Q: What does r²SCAN + one-dimensional multiphonon theory with HSE06 coupling give for an Ag_Si-H_i pair in Si (spin state with total moment 2 μB for defect charge 0 and 1 μB for defect charge -1) (remark: the spin is unsure; from an extrapolated curve; other routes probably dominate; such values missed their lab check badly, and real capture can be far faster)?
A: The direct MPE hole capture cross section at room temperature (initial charge -1) is 8.1e-19 cm².

Q: What does DFT-r2SCAN give for a Nb_Hf-H_i pair in baddeleyite-type HfO2 (charge +1, C1 symmetry, local vibrational mode: the highest of 2, mainly a stretch of O-H) (remark: the neighbours' giving way would lower it by roughly 2%)?
A: The ν_anh(0→1) of the uncoupled mode is 3236 cm-1, the anharmonic wavenumber of the first overtone is 6242 cm-1, the anharmonic fundamental wavenumber with deuterium substituted for hydrogen is 2398 cm-1, the ν(H)/ν(D) (anharmonic) is 1.350 and the (ν_anh − ν_harm)/ν_harm is -6.2 %.

Task: estimate the DFT-r2SCAN result for the Σ51 (117)[1-10] symmetric tilt grain boundary in CsCl-type IrAl.
Answer: largest interstitial void radius, measured to the nearest nucleus 2.17 angstrom

Q: What does PBEsol + transition-state theory with r²SCAN vibrations give for the silicon monovacancy on the mixed calcium–silicon termination of CrB-type CaSi(001) (ideal bulk termination) (remark: the same calculation in r2SCAN missed its lab check on pure metals' adatoms; may not be converged with the cell's size; this ideal face wouldn't be stable in equilibrium)?
A: The lg D_defect (D in cm²/s, 300 °C, along [100]) is -14.4.

Q: What does r²SCAN+rVV10//rev-vdW-DF2 give for the bond scission of adsorbed SiHCl2 that gives SiHCl* and Cl* on nickel (111) (remark: the same calculation in rev-vdW-DF2 missed its lab check)?
A: The energy barrier for the surface reaction from the adsorbed initial state is 0.02 eV.

Task: estimate the r²SCAN-D4/SMD//B3LYP-D4 result for the aqueous cleavage of the Si-Br bond of Si(SiH3)3-Br (a cluster model of silicon after a halogen's etch) by HF2⁻ (3 further explicit waters, etchant at 1 mol/L, associative path) (remark: this method missed its lab check; no saddle was found, so a constrained structure stands in for it).
Answer: first transition-state free energy referenced to the reactants at infinite separation (silicon–fluorine bond formation, 25 °C) 29.3 kJ mol⁻¹ and ΔG_TS2 relative to the free reactants (Si-Br breaking, T = 25 °C) 38.3 kJ mol⁻¹

Q: What does optB88-vdW//rev-vdW-DF2 give for the splitting of SiH3SiH* into SiH3* and SiH* on the Mo3Si(110) surface with silicon as the outermost layer (remark: the same calculation in rev-vdW-DF2 missed its lab check; an adsorbate has partly split)?
A: The energy barrier for the surface reaction from the adsorbed initial state is 0.38 eV.

Q: What does harmonic transition-state theory on optB88-vdW//rev-vdW-DF2 give for the reaction Mo((CH3)3CNH)((CH3)3CN)(NH)* + H* → Mo((CH3)3CN)(NH)* + (CH3)3CNH2* on Mo/N-terminated β-Mo2N(001) (remark: the same calculation in rev-vdW-DF2 missed its lab check on barriers)?
A: The base-10 logarithm of the per-site forward rate constant in s⁻¹ at 200 °C and unit coverages is -6.6, the base-10 logarithm of the per-site forward rate constant in s⁻¹ at 300 °C and unit coverages is -3.1 and the base-10 logarithm of the per-site forward rate constant in s⁻¹ at 400 °C and unit coverages is -0.7.

Q: What does ωB97M(2)//PBE0-D3(BJ) give for the gas-phase reaction BCl → B + Cl (remark: not checked against measurements)?
A: The bond dissociation enthalpy at 298 K is 512.6 kJ mol⁻¹.

Q: What does RPBE//rev-vdW-DF2 give for the reaction Al(CH3CH(CH2)CH3)2* → Al(CH3CH(CH2)CH3)* + CH3CH(CH2)CH3* on Al-terminated θ-CuAl2(001) (remark: this method puts whole depositions too far uphill)?
A: The reaction energy with each species adsorbed separately is -0.29 eV.

Q: What does ωB97M-V//ωB97X-D3(BJ) give for gaseous SiFBr3 (name: tribromofluorosilane)?
A: The ΔE for cation relaxation from the neutral equilibrium structure is -0.46 eV.

Task: estimate the LAK on r²SCAN geometries result for a Ga atom (neighbours O at 1.82, 1.87 and 1.90 Å; nearest metal Zn at 2.74 Å; 2.55 Å from the defect) with the most spin in its sphere at interstitial H (charge 0; as a hydroxyl; nearest metals Ga at 2.4 Å, Zn at 2.5 Å, Ga at 2.6 Å, Zn at 2.7 Å and Zn at 2.8 Å) in amorphous gallium-zinc oxide (1:2 Ga:Zn) (remark: not checked against measurements; a learned potential made the glass; the isotropic part lacks core polarization; this form is never the stable one in HSE06).
Answer: ⁶⁹Ga isotropic hyperfine coupling constant 1796 MHz, smallest-magnitude principal value of the ⁶⁹Ga hyperfine tensor 1728 MHz, principal ⁶⁹Ga hyperfine coupling constant of intermediate magnitude 1729 MHz and largest-magnitude principal value of the ⁶⁹Ga hyperfine tensor 1932 MHz

Task: estimate the LAK on r²SCAN geometries result for a Zn atom (neighbours O at 1.91, 1.96 and 2.02 Å; H at 1.76 Å; nearest metal Ga at 2.93 Å; 1.76 Å from the defect) at an O vacancy holding one H (charge +1; as H on metal; the missing O was bonded to 2 In, 1 Ga and 1 Zn; nearest metals In at 2.0 Å, Zn at 2.1 Å, Ga at 2.2 Å, In at 2.8 Å and Zn at 3.2 Å) in a-InGaZnO4 (remark: such values missed their lab check; a learned potential made the glass).
Answer: ⁶⁷Zn quadrupolar coupling constant C_Q -21.4 MHz and η (EFG) 0.76

Q: What does r²SCAN+rVV10//rev-vdW-DF2 give for NH3 adsorbed on Ru(0001) precovered with 1.3 dmbd per nm² (1.59 nm² cell, dmbd: 2,3-dimethylbutadiene) (remark: the same calculation in rev-vdW-DF2 missed its lab check on clean surfaces)?
A: The chemisorption or physisorption energy (negative if bound) is -1.08 eV.

Task: estimate the harmonic transition-state theory on optB88-vdW//rev-vdW-DF2 result for cleavage of SiI2CH2CHCH2* into CH2CHCH2* and SiI2* on δ-Ni2Si(100) terminated by Ni (axis convention b < a < c) (remark: the same calculation in rev-vdW-DF2 missed its lab check on barriers; a bond is so stretched that an adsorbate may be little more than its pieces).
Answer: log10 of the reverse reaction rate per site in s⁻¹ at unit coverages and 300 °C 5.6

Task: estimate the DFT-PBEsol result for As diffusion within the Σ5 symmetric tilt grain boundary with (210) boundary plane and [001] tilt axis in fcc Cu (remark: the same calculation in r2SCAN missed its lab check).
Answer: segregation energy relative to the most stable site in bulk Cu (negative = favourable) -0.65 eV

Q: What does DFT-PBEsol give for adsorbed Cu cluster of size n = 5 on Ti(0001) (energetically preferred flat adsorption geometry) (remark: the program warned about an electronic state; the slab's magnetism may be an artefact)?
A: The closest Cu···Cu contact within the cluster is 2.54 angstrom, the shortest adsorbate–Ti(surface) distance is 2.38 angstrom, the μ_spin(cluster), Hirshfeld is 0.0 μ_B and the adhesion energy from a single-point free-cluster reference at the supported geometry (positive if bound) is 13.21 eV.

Task: estimate the RPBE result for an isolated Cu adatom on Co(0001) whose top layer contains Bi at a fraction of 1/4 (remark: the adatom is metastable, as it's lower once it enters or rearranges the surface; the added element's arrangement is assumed).
Answer: shortest distance to an Co atom at the most stable adsorption site 2.49 angstrom, height h at the preferred adsorption site, above the top atom of the clean surface 0.77 angstrom, Bader charge at the lowest-energy site -0.03 e and abs(ms) of the adatom from Hirshfeld partitioning, lowest-energy adsorption site 0.05 μ_B

Task: estimate the r²SCAN-D4/SMD//B3LYP-D4 result for the reaction of H3PO4 with Si(CH3)(NH2)2–NHSiH3 (model compound for SiCN) that cleaves the Si–N linkage in aqueous solution (extra explicit waters: 3, etchant: 1 M, mechanism: associative, path: alternative to the lowest found) (remark: this method missed its lab check; ωB97M-V's Si-N barriers are far below those from measured etch rates).
Answer: ΔG‡(25 °C, largest rise from reactants or any earlier minimum) 58.4 kJ mol⁻¹

Task: estimate the HSE06 on r²SCAN geometries result for an In atom (bonded to 5 O; 3.74 Å from the defect) at an O vacancy holding one H (charge -1; as H on metal; the missing O was bonded to 2 In and 1 Zn; nearest metals Ga at 1.1 Å, Zn at 1.8 Å, Zn at 2.0 Å, In at 3.3 Å and Zn at 3.4 Å) in In-Ga-Zn oxide (amorphous, 3:1:1 metal atomic ratio) (remark: such values missed their lab check, which had only other elements; a learned potential made the glass; it may ionize in a larger cell; metals trap two of the electrons, and in HSE06 such forms are almost never as stable as charge +1).
Answer: ¹¹⁵In quadrupole coupling C_Q (eQV_zz/h) 322 MHz

Task: estimate the PBEsol ΔSCF on r²SCAN+rVV10 geometries result for a surface Mo atom (bonded to 10 Mo, and to 2 C of the adsorbate; 0.1 Å above the adsorbate-free surface's top heavy atom) beside intact adsorbed PhSH on adsorbate-free Mo (110) facet (areal coverage of 0.89 per square nanometer) (remark: its lab check passed, but had no case like this; at best metastable, as a reacted form is lower).
Answer: Mo 3d5/2 binding energy (referenced to the Fermi level, calibrated to one measured line) 227.75 eV and Mo 3d5/2 BE shift from the substrate signal -0.15 eV

Q: What does PBEsol on rescaled r²SCAN geometries give for interstitial O in Ni3Al (space group Pm-3m) (under 1 bar of O2, if no compound forms) (remark: not checked against measurements; run without spin, though r2SCAN would give the crystal moments; beyond the dilute limit, so only a formal value)?
A: The log10 of the equilibrium concentration of dissolved O in atoms per host atom at 100 °C is 0.3 and the log10 of the equilibrium concentration of dissolved O in atoms per host atom at 400 °C is -1.9.

Q: What does DFT-HSE06 give for a Si dangling bond (backed by two Si and one O) near the interface of HfO2/SiO2 on Si(001) (0.6 Å into the Si from interface 1, the upper (001) face of Si against SiO2) (remark: one site in one model; one charge is only metastable; this method failed its lab check)?
A: The unrelaxed charge transition level (-1 → 0, initial-state geometry) with respect to the valence band top of Si is 0.91 eV, the Franck-Condon relaxation energy in charge state 0 after the vertical transition from -1 is 0.44 eV and the total mass-weighted displacement, 0/-1 is 2.6 amu^½ Å.

Q: What does DFT-r2SCAN give for BaTiO3 (space group #99) (tetragonal perovskite structure, in shear on (010) along [100], other stresses relaxed) (remark: in r2SCAN the structure is unstable, or nearly so, even before it's strained; past the peak, where the crystal may have given way)?
A: The relative change in shear-plane spacing at 23.2% shear strain is 1.6 %.

Q: What does DFT-r2SCAN give for slip by 1/2[1-10] on (111) in AlN (space group F-43m) (in the shuffle set)?
A: The Burgers vector magnitude of the slip is 3.090 angstrom.

Task: estimate the r²SCAN-D4/SMD//B3LYP-D4 result for the cleavage of the Si(OH)F-Si backbond by F⁻ in water on an edge of the H-capped Si10 cage model of Si(100) (explicit solvation by 3 further H2O, 1 mol dm⁻³ etchant, by an associative mechanism) (remark: this method missed its lab check; the change with temperature is unreliable).
Answer: log10(k_Eyring/s⁻¹) per bond at 80 °C with 1 mol/L etchant 8.2

Q: What does RPBE//rev-vdW-DF2 give for the bond scission of adsorbed CH3CH2CH2 that gives CH3CHCH2* and H* on iridium (111) (remark: not checked against measurements)?
A: The reaction energy with each species adsorbed separately is -0.20 eV.

Task: estimate the transition-state theory on PBE0-D3(BJ) result for the gas-phase reaction Mo(NtBu)2(NMe2)2 + NH3 → Mo(NtBu)2(NH2)(NMe2) + HNMe2 (remark: not checked against measurements; the barrier from the reactants' complex may be much higher).
Answer: log10 of the rate per molecule in s⁻¹ at a co-reactant partial pressure of 100 Pa and 200 °C -2.9, log10 of the rate per molecule in s⁻¹ at a co-reactant partial pressure of 100 Pa and 300 °C -2.0 and log10 of the rate per molecule in s⁻¹ at a co-reactant partial pressure of 100 Pa and 400 °C -1.3

Q: What does r²SCAN+rVV10 give for the reaction S(g) → S(surface) on S-covered Al(111) at a coverage of 10.9 S atoms/nm², starting from the clean surface (0.83 nm² slab cell) (remark: this method missed its lab check; a rebuilt layer, which a real surface needn't reach)?
A: The mean energy of reaction for building up this coverage from zero is -5.01 eV.

Task: estimate the rev-vdW-DF2 result for the band of the bend of GeH bonded to three Ge (2 modes per cell) at the reacting site before the step O-H* + Hf(NMe2)4 → O-Hf(NMe2)3* + HNMe2 on OH/H-terminated Ge(100)-(2×1) (one of each per dimer, all OH on the same side of the dimer row) (1.3 nm² per periodic cell) (remark: not checked against measurements).
Answer: IR intensity per cell with the field normal to the surface 0.5 km/mol

Task: estimate the TASK on r²SCAN geometries result for P63mc ZnO containing 1.2×10²¹ cm⁻³ of Si_Zn substitutional defects (2.78% of Zn sites) (periodically repeated neutral dopants, lattice constants fixed at the undoped r2SCAN values, no SOC) (remark: not checked against measurements).
Answer: no. of mobile electrons per dopant atom 2

Task: estimate the scalar-relativistic r²SCAN result for an isolated neutral Be–Sr atom pair (lowest-energy spin-unrestricted solution found).
Answer: net number of unpaired electrons at 0.1 Å 4, net number of unpaired electrons at 0.125 Å 4, net number of unpaired electrons at 0.15 Å 4, net number of unpaired electrons at 0.2 Å 4, net number of unpaired electrons at 0.25 Å 4 and net number of unpaired electrons at 0.3 Å 4